Simulation summary

Ru (Fm-3m), (111) surface, 6.5 Å film by DFT-PBEsol -> work function 5.2 eV [expt.: Ru (hcp, P63/mmc): work function = 4.52 eV (photoelectric)]
NaLiAl2O4 (C2/m), Ag substituting for Na, 1 in 4 by PBE+D3(BJ) (remark: doubtful: it includes the strain energy of another functional's geometry) -> substitution energy 3.9 eV
RuAl (R-3m), Ge substituting for Al, under -1.5% of biaxial strain in the (111) plane, 1 in 16 by DFT-PBEsol -> density of states within about 0.4 eV of the Fermi level 0.681 states/eV per atom
rhombohedral ordered Cd$_{0.5}$Hg$_{0.5}$S(11$\bar{2}$0) (R3m), slab thickness = 4.1 Å by PET-MAD-S 1.6 (machine-learned potential) -> surface energy 0.3 J/m2
NbMo2S3Se3 (P3m1), neutral S vacancy (site 1 of 3), 36-atom cell, from the pure elements by PBE+D3(BJ) -> formation energy 3.1 eV
rock-salt SrO(001), slab thickness = 12.8 Å by HSE06@PBE -> calculated band gap 3.8 eV [expt.: bulk SrO (Fm-3m): band gap = 6.0 eV]
rhombohedral NiAgAl$_2$ (R$\bar{3}$m) by WC -> density of states within about 0.2 eV of the Fermi level 0.374 states/eV per atom, mean Fermi velocity 7.254 10⁵ m/s, shear modulus (Hill average) 48.39 GPa, Young's modulus (Hill average) 129.0 GPa, elastic constant C11 193.8 GPa, elastic constant C12 106.7 GPa
rhombohedral RhCo(10$\bar{1}$0) (R$\bar{3}$m), slab thickness = 4.6 Å by PET-OMat-S (machine-learned potential) -> surface energy 2.2 J/m2
2H-MoTe$_2$ (P6$_3$/mmc), Mo$_\text{i}^{0}$, supercell of 24 atoms by rev-vdW-DF2 -> largest shift of a host atom 1.494 Å
rhombohedral AlBAs$_2$ (R3m), S$_\text{As}$ (next to 1 B), 1/14 substitution by optB86b-vdW (remark: doubtful: it includes the strain energy of another functional's geometry) -> substitution energy -0.8 eV
tetragonal Hf$_2$Si$_2$SeS (P4mm) by DFT-PBE -> lattice constant a 3.552 Å, lattice constant c 8.365 Å
monoclinic LaTaO$_4$, Mo$_\text{Ta}$, 1/4 substitution by DFT-PBE (remark: doubtful) -> largest spin moment on one atom 0.424 μB